[PBEsol on r2SCAN+rVV10 geometries] 180° domain wall on (100) in ferroelectric orthorhombic Pca2_1 HfO2 with N substituted for O at the wall, with the tetragonal pattern reversed and the polar layers in register, charge -1, defect at (0.25, 0.75, 0.25) of the non-polar parent's cell, 3-fold O site, one defect per 51 Å² of wall (remark: not checked against measurements; uncorrected for its images' field, which can attract the wall): trapping energy of the defect at the domain wall, positive if attractive = 0.064 eV, absolute energy difference between the two domains = 0.002 eV
[scalar-relativistic MP2] isolated neutral Fe–Lu atom pair, lowest electronic state found, head-on collision, by centre-of-mass energy (remark: not checked against measurements): distance of closest approach at 100 eV = 1.022 Å, distance of closest approach at 300 eV = 0.830 Å
[transition-state theory on rev-vdW-DF2//r2SCAN+rVV10] amorphous SiO2 surface with an OH density of 4.1 nm⁻², reaction Ru(tmm)(CO)3 → Ru(tmm)(CO)2* + CO (Ru(tmm)(CO)3 = tricarbonyl(trimethylenemethane)ruthenium) at a full inhibitor layer of methanesulfonic acid (bound by MeSO3H + OH* → CH3SO3* + H2O; 3.4 per nm²), less one molecule per cell,, 1.45 nm² cell, gas at 10 Pa (remark: not checked against measurements; a product has no bond to the surface, and might desorb; one patch of a glass that a learned potential made; the slab has a lower form; with estimated vibrations): log10 k_r (reverse reaction, k_r in s⁻¹) at 250 °C = 11.9, Arrhenius activation energy for product desorption into the gas phase at 250 °C = 0.24 eV, log10[k_des(product) (s⁻¹)] at 250 °C = 12.8
[DD-PBE0] hydrogen interstitial in low-density a-InGaZnO4 with a density of 4.75 g cm⁻³, mean over sites, Fermi level at the conduction band minimum, against ½H2 (remark: a learned potential made the glass; not checked against measurements; some of its traps are shallow in r2SCAN, and may ionise in a larger cell): formation energy in charge state -1 = -0.42 eV
[r2SCAN+rVV10] Au adatom on free-standing single-layer 1T-PtSe2 with a V_Pt monovacancy, where it lands from above, in a periodic sheet of 47 atoms (remark: the spin state depends on the k-mesh): ε_HOMO relative to E_vac on the atom's side = -5.19 eV, lowest unoccupied eigenvalue aligned to the electrostatic vacuum potential on the atom's side = -4.90 eV
[B3LYP-D4/C-PCM with no outer waters] aqueous [Cu(C3H6NO3)(H2O)4]⁺, octahedral, doublet, ligand bound by 1 amine N and 1 carboxyl O, protonated at alcohol O; ligand, in any protonation state: L-serinate: length of the bond between Cu and the carboxyl O of the ligand = 1.964 Å, bond length d(Cu–N) to the amine donor = 2.008 Å, shortest Cu–O(water) distance = 2.045 Å, longest Cu–O(H2O) bond = 2.411 Å
[r2SCAN] interstitial C at the coincidence interface of Pnma NiSi(010) with Ta-terminated WC-type TaN(0001), one solute atom per 1.42 nm², matched at 5:19 surface cells, rotated by 7.4°, TaN strained by 3.5% and -3% (remark: not checked against measurements; an idealized interface, with no sites tried inside the TaN; the host has moments that may be an artifact; the conductor would break within itself first): free-surface segregation energy from an interstitial site in bulk NiSi (negative if bound), solute on the TaN fracture surface = -3.53 eV
[transition-state theory on optB88-vdW//r2SCAN+rVV10] a-WO3 surface (4.1 OH nm⁻²) representing the native oxide of tungsten, HfCl4 adsorbed on a full inhibitor layer of (dimethylamino)trimethylsilane (bound by SiMe3(NMe2) + H* → SiC3H9* + C2H7N; 2.7 per nm²), less one molecule per cell,, 1.46 nm² cell (remark: not checked against measurements; one patch of a glass that a learned potential made; with estimated vibrations): activation energy for molecular desorption from the Arrhenius equation at 250 °C = 1.15 eV, base-10 logarithm of the rate constant for desorption of the intact molecule in s⁻¹ at 150 °C = 4.0, base-10 logarithm of the rate constant for desorption of the intact molecule in s⁻¹ at 250 °C = 6.6, base-10 logarithm of the rate constant for desorption of the intact molecule in s⁻¹ at 350 °C = 8.4
[RPBE] 43° (-5 -3 4)/(0 -1 3) asymmetric grain boundary in θ-CuAl2 (remark: not checked against measurements): GBE = 0.39 J/m2
[PBEsol on r2SCAN geometries] TaSi2 (P6_222, hexagonal), substitutional Au on the Si site (remark: not checked against measurements): Au impurity formation energy, referenced to bulk Au and bulk Si = 1.50 eV
[ωB97M-V/SMD//B3LYP-D4] the aqueous cleavage of the Si-O bond of Si(CH2SiH3)(OH)2-OSiH3 (a cluster model of a low-k film or a silane's monolayer) by OH⁻, 3 further explicit waters, etchant at 1 mol/L, associative path (remark: this method missed its lab check): ΔE_elec of the reactant complex vs. separated reactants = -85.5 kJ mol⁻¹, electronic energy of the first saddle point (Si–O bond formation) measured from the separated reactants = -33.2 kJ mol⁻¹, ΔE_elec of the intermediate (adduct) vs. separated reactants = -65.2 kJ mol⁻¹, ΔE_elec of the Si–O bond-breaking transition state TS2 vs. separated reactants = -48.7 kJ mol⁻¹, E_elec(PC) rel. to isolated reactants = -87.0 kJ mol⁻¹
[RPBE on rescaled r2SCAN geometries] Cu (Fm-3m), B-H pair (interstitial B and interstitial H), 108-site supercell, 4.37 Å apart, sharing no host neighbours, B beside 6 Cu, H beside 6 Cu (remark: not checked against measurements; the lone B has another site of nearly the same energy): E_bind (> 0 attractive, < 0 repulsive) = 0.014 eV
[ωB97M(2)//PBE0-D3(BJ)] gas-phase reaction NbCl5 + H2 → NbHCl4 + HCl (remark: not checked against measurements): reaction enthalpy at 298 K = 95.5 kJ mol⁻¹
[r2SCAN] amorphous mixed oxide of indium, gallium and zinc in the atomic proportions 2:2:1, H atom (neighbours In at 1.89 Å (which has 5 O), In at 2.00 Å (5 O); nearest O at 2.52 and 2.55 Å) at interstitial H (charge -1; as H on metal; nearest metals In at 1.9 Å, In at 2.0 Å, Zn at 2.5 Å, Ga at 2.7 Å and Zn at 3.1 Å) (remark: such values missed their lab check, which had only other elements; a learned potential made the glass; usually not the lowest form at this charge; includes a lasting rearrangement of the glass): C_Q(²H) = 0.038 MHz, η_Q = 0.79
[r2SCAN] Cu occupying Si sites at the coincidence-lattice interface of tetragonal MoSi2(110) against Ti-terminated TiN(111), one solute atom per 0.71 nm², matched at 4:9 surface cells, rotated by 0.1°, TiN strained by 0.9% and 0.6% (remark: this method missed its lab check; an idealized interface, with no sites tried inside the TiN; the conductor would break within itself first): Rice-Wang embrittlement energy per solute atom, signed negative for embrittlers and positive for cohesion enhancers, solute ending up on the MoSi2 fracture surface = -0.58 eV, ΔW_sep (solute on the MoSi2 fracture surface) = -0.13 J/m2
[RPBE on rescaled rev-vdW-DF2 geometries] Ru(0001) with one top-layer Ru atom replaced by Hf (remark: the same calculation in rev-vdW-DF2 missed its lab check on pure metals): E_sub (Hf replacing Ru, solid Hf and Ru as references) = -1.46 eV, segregation energy E_seg with respect to the same type of site at a depth of 4.2 Å (negative if this site is favoured) = -0.96 eV
[r2SCAN ΔSCF on r2SCAN+rVV10 geometries] p(2×2)-O/Ir(111) (0.25 ML, fcc hollow), N atom (bonded to H and 2 C, and to Ir of the surface) of intact adsorbed HNMe2, coverage 0.98 per nm² (remark: its lab check passed, but had no case like this): N 1s binding energy (referenced to the Fermi level, calibrated to one measured line) = 399.81 eV
[rev-vdW-DF2] the reaction SiCl3N(CH3)2* → SiCl2N(CH3)2* + Cl* on Si-terminated NiSi2(111) (remark: this method missed its lab check): activation energy (E_a) relative to the adsorbed reactant state = 0.78 eV, E_a,app (from the gas-phase reactant) = 0.17 eV
[rev-vdW-DF2] decomposition of adsorbed SiI3CH3 to adsorbed SiI2CH3 and adsorbed I on silicon-terminated TiSi(210) (indexed with b < c < a) (remark: not checked against measurements; an adsorbate has partly split): reaction energy with each species adsorbed separately = -0.86 eV
[PBE0-D3(BJ)//ωB97X-D3(BJ)] the gas-phase dissociation SiH2(NCO) → SiH(NCO) + H (remark: not checked against measurements): bond dissociation energy at 0 K = 2.61 eV
[scalar-relativistic r2SCAN] isolated neutral S–Ru atom pair, lowest electronic state found, classical scattering by the repulsive part of the potential, S striking Ru at rest, by laboratory energy (remark: not checked against measurements): nuclear stopping cross section at 132 eV = 176 eV Å², nuclear stopping cross section at 395 eV = 335 eV Å², nuclear stopping cross section at 1317 eV = 579 eV Å², nuclear stopping cross section at 3952 eV = 840 eV Å²
[ωB97M-V//ωB97X-D3(BJ)] gas-phase ion-pair formation e⁻ + SiHMe2Cl → SiHMeCl⁺ + CH3⁻ + e⁻ (remark: not checked against measurements): thermodynamic energy threshold E_thr at 0 K = 11.05 eV
[ωB97M-V/SMD//B3LYP-D4] first transition state in the aqueous cleavage of the Si-N bond of Si(NHSiH3)F2-NHSiH3 (a cluster model of silicon nitride) by F⁻, 3 further explicit waters, etchant at 1 mol/L, associative path; at this point: Si-O forms and H transfer: WBI(Si–N_leaving) = 0.81, IAO charge on the central Si atom = 1.91 e, IAO atomic charge on the departing N atom = -1.21 e, Si-O Wiberg bond order (forming bond) = 0.16
[r2SCAN] interstitial F in a non-crystalline In-Ga-Zn mixed oxide (In:Ga:Zn = 2:1:1 by moles of metal), charge -1, as a fluoride ion, with F bonded to In at 2.26 Å, In at 2.44 Å, In at 2.47 Å (remark: a learned potential made the glass): highest harmonic LVM wavenumber of the defect in a rigid host = 288 cm⁻¹, Bader charge on that F atom = -0.82 e
[LDA on r2SCAN+rVV10 geometries] a free-standing (110) film of 8 cation layers cut from monoclinic (P21/c) HfO2, in-plane lattice relaxed, with areas as cut, bare (remark: not checked against measurements): surface formation energy (mean of both faces) = 1.7 J/m2, total energy relative to the bulk m-phase (P21/c) = 501.0 meV per cation, size of the vacuum-level shift from one face to the other = 0.01 eV
[ωB97M-V without VV10//ωB97X-D3(BJ)] gaseous TiCl2(NMe2), name: dichloro(dimethylamido)titanium: dipole moment = 3.72 D
[PBEsol (partly with r2SCAN force constants) + T-matrix and Boltzmann transport] α-Al2O3 (R-3c, rhombohedral), Li at an interstitial site, charge +1, no free-carrier scattering, 1e20 defects/cm³, averaged over directions (remark: the same calculation in r2SCAN missed its lab check on dopants that give free carriers; the defect's scattering is probably a little low): lattice thermal conductivity κ_L at 200 K = 62.3 W m-1 K-1, lattice thermal conductivity κ_L at 400 K = 23.6 W m-1 K-1, lattice thermal conductivity κ_L at 600 K = 15.2 W m-1 K-1
[r2SCAN+rVV10] AlMeCl2 adsorbed on bare C54-TiSi2(001), coverage 0.64 per nm², intact (remark: the thin slab distorts; the surface is metastable, as it has a lower form; at best metastable, as a reacted form is lower in r2SCAN+rVV10): Q_Bader(adsorbate), net = -0.08 e, adsorbate-induced work function change = 0.21 eV
[ωB97M-V//PBE0-D3(BJ)] the gas-phase reaction Ir(iPr-amd)(chd) → Ir(iPr-amd) + chd, chd: 1,3-cyclohexadiene, iPr-amd: N,N'-diisopropylacetamidinato (remark: not checked against measurements): bond strength as the dissociation enthalpy at T = 298 K = 404.6 kJ mol⁻¹, reaction Gibbs energy, Δ_rG, at T = 298 K and p = 1 bar = 343 kJ mol⁻¹, reaction Gibbs energy, Δ_rG, at T = 500 K and p = 1 bar = 300 kJ mol⁻¹, reaction Gibbs energy, Δ_rG, at T = 700 K and p = 1 bar = 257 kJ mol⁻¹
[r2SCAN+rVV10//rev-vdW-DF2] CH3N adsorbed on Al/Ir-terminated IrAl(110) (remark: the same calculation in rev-vdW-DF2 missed its lab check): formation energy relative to CH4(g), NH3(g) and H2(g) = 0.79 eV
[r2SCAN] 3C-SiC (F-43m), Bi on C's site, charge +1: Bi displacement from the ideal lattice site = 0.00 Å
[PBEsol ΔSCF on HSE06 geometries] HfO2/SiO2 bilayer on (001)-oriented Si0.75Ge0.25 epitaxially strained to the Si lattice, Ge atom (bonded to 2 Si at 2.38 to 2.39 Å and 2 Ge at 2.41 to 2.42 Å; 7.3 Å into the Si0.75Ge0.25 from the Si0.75Ge0.25/SiO2 interface at the channel's upper face) in a stack (remark: atoms' shifts narrowly missed their lab check; one small model of the interface; the alloy is an ordered stand-in): core-level shift (CLS) of Ge 2p from its mean binding energy at interior sites of the Si0.75Ge0.25 = 0.00 eV, initial-state Ge 2p binding-energy shift with respect to the average line position in the Si0.75Ge0.25 interior = 0.02 eV, electronic relaxation contribution to the Ge 2p BE shift from the average over interior germanium atoms of the Si0.75Ge0.25 = -0.02 eV